Compound	System	Theory	Remark	Result
Rh_2 cluster adsorbed on Ir(111)	lowest-lying isomer found, unreacted with the support	PBEsol	the same calculation in r2SCAN+rVV10 missed its lab check	E_b/n relative to isolated adatoms (positive = attractive) 0.24 eV; dissociation energy for loss of one atom as an isolated adatom 0.48 eV; E_f/atom, referenced to the bulk metal 1.16 eV; E_b/n relative to isolated gas-phase atoms (positive = bound) 5.51 eV
α-Al2O3(0001)-supported Bi_4 cluster (bare support)	lowest-lying isomer found, unreacted with the support	rev-vdW-DF2	the same calculation in r2SCAN+rVV10 missed its lab check	E_b/n relative to isolated adatoms (positive = attractive) 1.42 eV; dissociation energy for loss of one atom as an isolated adatom 2.00 eV; E_b/n relative to isolated gas-phase atoms (positive = bound) 2.53 eV; ΔE of fission into supported clusters of size 2 and 2 1.77 eV
adsorbed palladium cluster of 3 atoms on the clean Ta-terminated θ-TaN(0001) surface	lowest-lying isomer found, unreacted with the support	r2SCAN+rVV10	this method missed its lab check; the program warned about an electronic state; the slab's magnetism may be an artefact	E_b/n relative to isolated adatoms (positive = attractive) 0.04 eV; dissociation energy for loss of one atom as an isolated adatom 0.14 eV; E_b/n relative to isolated gas-phase atoms (positive = bound) 5.43 eV
Au_2 adsorbed on F-covered α-cristobalite SiO2(101) (4.9 F/nm²)	lowest-lying isomer found, unreacted with the support	r2SCAN+rVV10	this method missed its lab check	E_b/n relative to isolated adatoms (positive = attractive) 1.24 eV; dissociation energy for loss of one atom as an isolated adatom 2.47 eV; E_f/atom, referenced to the bulk metal 2.23 eV; E_b/n relative to isolated gas-phase atoms (positive = bound) 1.59 eV
a 6-atom Cu cluster on β-Si3N4(0001) with 6.0 Si-H and 6.0 NH per nm²	lowest form found, unreacted with the surface	PBEsol	the same calculation in r2SCAN+rVV10 missed its lab check; rests on an intact structure that is metastable against reacting with the surface	E_b/n relative to isolated adatoms (positive = attractive) 1.58 eV; dissociation energy for loss of one atom as an isolated adatom 2.68 eV; E_f/atom, referenced to the bulk metal 1.55 eV; E_b/n relative to isolated gas-phase atoms (positive = bound) 2.52 eV; ΔE of fission into supported clusters of size 4 and 2 2.11 eV; ΔE of fission into supported clusters of size 3 and 3 3.19 eV
Ta_4 on clean Si(100)-p(2×2) with buckled dimers	lowest-lying isomer found, unreacted with the support	HSE06+D3(BJ)//r2SCAN+rVV10	the same calculation in r2SCAN+rVV10 missed its lab check; may include a change of the surface itself; an atom lies within the surface; the program warned about an electronic state; the flat form isn't level	E_b/n relative to isolated adatoms (positive = attractive) 0.66 eV
5-atom Cu cluster on the bare AlN(10-10) surface	lowest-lying isomer found, unreacted with the support	r2SCAN+rVV10	this method missed its lab check	E_b/n relative to isolated adatoms (positive = attractive) 0.72 eV; dissociation energy for loss of one atom as an isolated adatom 1.11 eV; E_f/atom, referenced to the bulk metal 0.92 eV; E_b/n relative to isolated gas-phase atoms (positive = bound) 3.22 eV; ΔE of fission into supported clusters of size 3 and 2 1.04 eV
Nb_6 cluster supported on a WSe2 monolayer	lowest-lying isomer found, unreacted with the support	rev-vdW-DF2	the same calculation in r2SCAN+rVV10 missed its lab check	E_b/n relative to isolated adatoms (positive = attractive) 2.95 eV; dissociation energy for loss of one atom as an isolated adatom 3.78 eV; E_f/atom, referenced to the bulk metal 2.41 eV; ΔE of fission into supported clusters of size 4 and 2 5.12 eV; ΔE of fission into supported clusters of size 3 and 3 5.01 eV
a 5-atom Ru cluster on TiN(111), with a full layer of O in the places of the next N, and H on one O in three	lowest form found, unreacted with the surface	RPBE	the same calculation in r2SCAN+rVV10 missed its lab check; rests on an intact structure that is metastable against reacting with the surface; an idealized termination	E_b/n relative to isolated adatoms (positive = attractive) 2.30 eV; dissociation energy for loss of one atom as an isolated adatom 3.42 eV; E_f/atom, referenced to the bulk metal 2.65 eV; E_b/n relative to isolated gas-phase atoms (positive = bound) 3.32 eV; ΔE of fission into supported clusters of size 3 and 2 4.41 eV
a 2-atom Ru cluster on monolayer WS2	lowest form found, unreacted with the surface	PBEsol	the same calculation in r2SCAN+rVV10 missed its lab check; rests on an intact structure that is metastable against reacting with the surface; a cluster changed between flat and heaped in this method	E_b/n relative to isolated adatoms (positive = attractive) 0.61 eV; dissociation energy for loss of one atom as an isolated adatom 1.22 eV; E_f/atom, referenced to the bulk metal 3.70 eV; E_b/n relative to isolated gas-phase atoms (positive = bound) 4.07 eV
Ir_5 cluster adsorbed on Mo(110)	lowest-lying isomer found, unreacted with the support	r2SCAN+rVV10	this method missed its lab check	E_b/n relative to isolated adatoms (positive = attractive) 0.24 eV; dissociation energy for loss of one atom as an isolated adatom 0.43 eV; E_f/atom, referenced to the bulk metal -0.09 eV; E_b/n relative to isolated gas-phase atoms (positive = bound) 7.66 eV; ΔE of fission into supported clusters of size 3 and 2 0.77 eV
adsorbed Ir cluster of size n = 5 on an isolated MoS2 monolayer with a 1/16 fraction of S vacancies in its top S plane	lowest-lying isomer found, unreacted with the support	r2SCAN+rVV10	this method missed its lab check; each separated part has a vacancy of its own; rests on an intact structure that is metastable against reacting with the surface	E_b/n relative to isolated adatoms (positive = attractive) -0.15 eV; dissociation energy for loss of one atom as an isolated adatom -0.81 eV; ΔE of fission into supported clusters of size 3 and 2 0.45 eV
a 5-atom Ir cluster on Cu(100)	lowest form found, unreacted with the surface	r2SCAN+rVV10	this method missed its lab check; a larger cell may hold a lower, longer shape	E_b/n relative to isolated adatoms (positive = attractive) 1.06 eV; dissociation energy for loss of one atom as an isolated adatom 1.15 eV; E_f/atom, referenced to the bulk metal 1.49 eV; E_b/n relative to isolated gas-phase atoms (positive = bound) 6.09 eV
4-atom Pd cluster on the bare GaN(10-10) surface	lowest-lying isomer found, unreacted with the support	r2SCAN+rVV10	this method missed its lab check	E_b/n relative to isolated adatoms (positive = attractive) 0.43 eV; dissociation energy for loss of one atom as an isolated adatom 0.70 eV; E_b/n relative to isolated gas-phase atoms (positive = bound) 3.38 eV; ΔE of fission into supported clusters of size 2 and 2 0.97 eV
5-atom Ti cluster on the bare ZrN(100) surface	lowest-lying isomer found, unreacted with the support	RPBE	the same calculation in r2SCAN+rVV10 missed its lab check	E_b/n relative to isolated adatoms (positive = attractive) 1.02 eV; E_f/atom, referenced to the bulk metal 0.93 eV; E_b/n relative to isolated gas-phase atoms (positive = bound) 3.89 eV; ΔE of fission into supported clusters of size 3 and 2 1.86 eV
Au_2 adsorbed on the (2×2) O(hcp)/Ru(0001) surface at 0.25 ML O coverage	lowest-lying isomer found, unreacted with the support	RPBE	the same calculation in r2SCAN+rVV10 missed its lab check	E_b/n relative to isolated adatoms (positive = attractive) -0.02 eV; dissociation energy for loss of one atom as an isolated adatom -0.03 eV; E_f/atom, referenced to the bulk metal 0.33 eV; E_b/n relative to isolated gas-phase atoms (positive = bound) 2.12 eV
2-atom Ag cluster on the bare MgO(100) surface	lowest-lying isomer found, unreacted with the support	HSE06+D3(BJ)//r2SCAN+rVV10	the same calculation in r2SCAN+rVV10 missed its lab check	E_b/n relative to isolated adatoms (positive = attractive) 0.67 eV; dissociation energy for loss of one atom as an isolated adatom 1.35 eV; E_b/n relative to isolated gas-phase atoms (positive = bound) 1.38 eV
2-atom Al cluster on the bare GaAs(110) surface	lowest-lying isomer found, unreacted with the support	r2SCAN+rVV10	this method missed its lab check; the flat form isn't level	E_b/n relative to isolated adatoms (positive = attractive) 0.28 eV; dissociation energy for loss of one atom as an isolated adatom 0.57 eV; E_f/atom, referenced to the bulk metal 1.15 eV; E_b/n relative to isolated gas-phase atoms (positive = bound) 2.59 eV
Al_3 cluster adsorbed on Co(0001)	lowest-lying isomer found, unreacted with the support	RPBE	the same calculation in r2SCAN+rVV10 missed its lab check	E_b/n relative to isolated adatoms (positive = attractive) 0.32 eV; dissociation energy for loss of one atom as an isolated adatom 0.67 eV; E_f/atom, referenced to the bulk metal -0.28 eV; E_b/n relative to isolated gas-phase atoms (positive = bound) 3.44 eV
a 3-atom Cu cluster on bare tetragonal W2N(001), of the β-Mo2N type	lowest form found, unreacted with the surface	PBEsol	the same calculation in r2SCAN+rVV10 missed its lab check; the surface is metastable, as it has a lower form	E_b/n relative to isolated adatoms (positive = attractive) -0.07 eV; dissociation energy for loss of one atom as an isolated adatom 0.46 eV; E_f/atom, referenced to the bulk metal 0.23 eV; E_b/n relative to isolated gas-phase atoms (positive = bound) 3.85 eV
2-atom Ni cluster on the bare InP(110) surface	lowest-energy isomer located, incl. any surface reaction	HSE06+D3(BJ)//r2SCAN+rVV10	the same calculation in r2SCAN+rVV10 missed its lab check; an atom lies within the surface; it reacts with the surface, and a lower structure may well be missing	E_b/n relative to isolated adatoms (positive = attractive) 0.45 eV; E_b/n relative to isolated gas-phase atoms (positive = bound) 3.29 eV
Mn_6 on one layer of hexagonal BN (h-BN)	lowest-lying isomer found, unreacted with the support	PBEsol	the same calculation in r2SCAN+rVV10 missed its lab check; a cluster changed between flat and heaped in this method	E_b/n relative to isolated adatoms (positive = attractive) 2.02 eV; E_b/n relative to isolated gas-phase atoms (positive = bound) 2.10 eV; ΔE of fission into supported clusters of size 4 and 2 5.10 eV; ΔE of fission into supported clusters of size 3 and 3 5.90 eV
Ru_2 cluster supported on a MoSe2 monolayer	lowest-lying isomer found, unreacted with the support	PBEsol	the same calculation in r2SCAN+rVV10 missed its lab check; rests on an intact structure that is metastable against reacting with the surface; a cluster changed between flat and heaped in this method; the flat form isn't level	E_b/n relative to isolated adatoms (positive = attractive) 0.22 eV; dissociation energy for loss of one atom as an isolated adatom 0.44 eV; E_f/atom, referenced to the bulk metal 4.21 eV; E_b/n relative to isolated gas-phase atoms (positive = bound) 3.56 eV
a 6-atom Ag cluster on W(110)	lowest form found, unreacted with the surface	r2SCAN+rVV10	this method missed its lab check	E_b/n relative to isolated adatoms (positive = attractive) 0.13 eV; dissociation energy for loss of one atom as an isolated adatom 0.20 eV; E_f/atom, referenced to the bulk metal -0.13 eV; E_b/n relative to isolated gas-phase atoms (positive = bound) 3.30 eV; ΔE of fission into supported clusters of size 4 and 2 0.29 eV; ΔE of fission into supported clusters of size 3 and 3 0.32 eV
2-atom Mo cluster on the bare RuAl(110) surface	lowest-lying isomer found, unreacted with the support	PBEsol	the same calculation in r2SCAN+rVV10 missed its lab check	E_b/n relative to isolated adatoms (positive = attractive) -0.03 eV; dissociation energy for loss of one atom as an isolated adatom -0.05 eV; E_f/atom, referenced to the bulk metal 1.46 eV; E_b/n relative to isolated gas-phase atoms (positive = bound) 5.66 eV
6-atom Mo cluster on hydroxylated monoclinic HfO2(-111), with 2.3 terminal OH and 2.3 bridging OH per nm²	lowest-lying isomer found, unreacted with the support	PBEsol	the same calculation in r2SCAN+rVV10 missed its lab check; rests on an intact structure that is metastable against reacting with the surface; a cluster reacted with the surface in this method; the flat form isn't level	E_b/n relative to isolated adatoms (positive = attractive) 2.70 eV; dissociation energy for loss of one atom as an isolated adatom 3.88 eV; E_f/atom, referenced to the bulk metal 2.43 eV; E_b/n relative to isolated gas-phase atoms (positive = bound) 4.69 eV; ΔE of fission into supported clusters of size 4 and 2 3.86 eV; ΔE of fission into supported clusters of size 3 and 3 4.70 eV